Simulation summary

Crystal & Case & Functional & Remark & ΔS of reaction at 1 bar and 298 K [J/(mol K)] & Zero-point vibrational energy contribution to the heat of reaction [kJ mol⁻¹] \\
\hline
gas-phase protolysis MoH2Cp2 + HCl → MoH2CpCl + CpH & - & ωB97X-D3(BJ) & - & 58.0 & 3.8 \\
the gas-phase ligand exchange GeCl4 + Si2H6 → GeHCl3 + SiH3SiH2Cl & - & ωB97X-D3(BJ) & - & 29.0 & 3.0 \\
homogeneous gas-phase silylation step MoBr$_4$ + Si$_2$H$_6$ → Mo(SiH$_3$)Br$_3$ + SiH$_3$Br & - & ωB97X-D3(BJ) & - & 13.7 & 2.6 \\
the gas-phase ligand exchange SiH2I2 + SiH2Cl2 → SiHClI2 + SiH3Cl & - & ωB97X-D3(BJ) & - & 0.2 & -1.7 \\
the gas-phase reaction Ru(cyclo[CHCHCHCHN])(EtCp) + C6H5OH → Ru(OC6H5)(EtCp) + cyclo[CHCHCHCHNH] & second reactant: a molecular model of a phenolic hydroxyl; surface modeled: an oxidised carbon mask, or a resist & ωB97X-D3(BJ) & the new group bends back onto the metal, which a surface may not allow & 0.4 & -3.1 \\
gas-phase reaction WF6 + Si(NH2)(OSiH3)3 → W(NHSi(OSiH3)3)F5 + HF & second reactant: a molecular model of an amino group on oxide; surface modeled: silicon oxynitride & ωB97X-D3(BJ) & - & -33.2 & -6.3 \\
gas-phase reaction WF6 + SiCl(OSiH3)3 → WClF5 + SiF(OSiH3)3 & second reactant: a molecular model of a chloride; surface modeled: silica & ωB97X-D3(BJ) & - & -3.9 & 1.3 \\
gas-phase ligand exchange Cu(Me-amd) + AlH3 → CuH + AlH2(Me-amd) & Me-amd: N,N'-dimethylacetamidinate & ωB97X-D3(BJ) & - & -8.8 & 3.1 \\
gas-phase reaction Si(CH3)3(N(CH3)2) + SiH(OSiH3)3 → Si(CH3)3(Si(OSiH3)3) + HN(CH3)2 & second reactant: a molecular model of a hydride; surface modeled: silica & ωB97X-D3(BJ) & - & -0.2 & 5.2 \\
CoCl + HCl abstraction channel of the gas-phase H + CoCl$_2$ reaction & - & ωB97X-D3(BJ) & - & 30.6 & 14.2 \\
homogeneous gas reaction in which Pt(CH$_3$)$_2$(CO)$_2$ and SiH$_2$Cl$_2$ swap ligands to yield Pt(CH$_3$)Cl(CO)$_2$ and SiH$_2$ClCH$_3$ & - & ωB97X-D3(BJ) & - & 3.9 & -0.3 \\
homogeneous gas reaction in which CrO$_2$Cl$_2$ and Al(CH$_3$)$_3$ swap ligands to yield CrO$_2$(CH$_3$)Cl and Al(CH$_3$)$_2$Cl & - & ωB97X-D3(BJ) & a species has a lower, rearranged form & 9.1 & 3.3 \\